Computed values

1. NbV2Cr (C2/m): PET-OMat-S (machine-learned potential) Debye temperature Θ_D from the average sound velocity 298.9 K
2. BaCaAsP (P3m1): HSE06 Debye temperature Θ_D from the average sound velocity 279.2 K
3. As4GaIn4Sb (Imm2): PBEsol Debye temperature Θ_D from the average sound velocity 234.6 K
4. Ag7Au4MgPt4 (R3m): EAM (force field) Debye temperature Θ_D from the average sound velocity 211.7 K
5. As2In2ORb2 (C2/m): PBEsol Debye temperature Θ_D from the average sound velocity 207.0 K
6. Pd5Ag3 (Cmmm): HSE06 Debye temperature Θ_D from the average sound velocity 264.7 K
7. Co3IrNb4Pb4 (P-43m): HSE06 Debye temperature Θ_D from the average sound velocity 301.4 K
8. MoO6UV (Cm): PET-OMat-S (machine-learned potential) Debye temperature Θ_D from the average sound velocity 349.2 K
9. AlCa2Sr (P4/mmm): LDA Debye temperature Θ_D from the average sound velocity 246.6 K
10. Mg4Pt2Ga3 (C2/m): PBEsol Debye temperature Θ_D from the average sound velocity 300.2 K
11. Al4Co2Ir (Cmmm): r2SCAN Debye temperature Θ_D from the average sound velocity 512.6 K
12. Ta2RhCo (Pmmm): r2SCAN Debye temperature Θ_D from the average sound velocity 249.2 K
13. As2In5PSb2 (Imm2): PET-OMat-S (machine-learned potential) Debye temperature Θ_D from the average sound velocity 218.1 K
14. Rh3Ga (Pmmn): PBEsol Debye temperature Θ_D from the average sound velocity 361.3 K
15. HfO4Ti3Zr4 (P3m1): r2SCAN Debye temperature Θ_D from the average sound velocity 515.8 K
16. In3LiNa2Nb3Rh3 (Imm2): r2SCAN Debye temperature Θ_D from the average sound velocity 351.8 K
17. Au2Zn4Zr3 (C2/m): PBEsol Debye temperature Θ_D from the average sound velocity 305.5 K
18. Fe5Ge3RuTi3 (Imm2): r2SCAN Debye temperature Θ_D from the average sound velocity 589.3 K
19. AlMg2Pd5 (Pbam): PBEsol Debye temperature Θ_D from the average sound velocity 357.3 K
20. Nb2VC2 (P4/mbm): r2SCAN Debye temperature Θ_D from the average sound velocity 667.8 K
21. AlGa3P2Sb2 (P3m1): PBEsol Debye temperature Θ_D from the average sound velocity 314.5 K
22. Al2SSeTe (Cc): r2SCAN Debye temperature Θ_D from the average sound velocity 266.5 K
23. CS5Y5 (C2/m): PBEsol Debye temperature Θ_D from the average sound velocity 426.3 K
24. Ga3Os8SnW4 (I4/mmm): PET-OMAD-S (machine-learned potential) Debye temperature Θ_D from the average sound velocity 306.1 K
25. TaTi2Nb12 (I4/m): SevenNet-0 (machine-learned potential) Debye temperature Θ_D from the average sound velocity 126.0 K
26. Lu2Mg3N3O3Sc (C2/m): HSE06 Debye temperature Θ_D from the average sound velocity 653.1 K
27. Ag2S2SiTe2Zn (Fmm2): SevenNet-0 (machine-learned potential) Debye temperature Θ_D from the average sound velocity 164.9 K
28. CdGa3VZn2 (C2/m): LDA Debye temperature Θ_D from the average sound velocity 384.1 K
29. AgAlZr (P-6m2): PBEsol Debye temperature Θ_D from the average sound velocity 375.9 K
30. Au2CsO2Rb (Immm): HSE06 Debye temperature Θ_D from the average sound velocity 137.9 K
31. CGe2La2Mn2 (C2/m): PBEsol Debye temperature Θ_D from the average sound velocity 328.5 K
32. Al2In3NP4 (Cm): MACE-MPA-0+D3(BJ) (machine-learned potential) Debye temperature Θ_D from the average sound velocity 331.8 K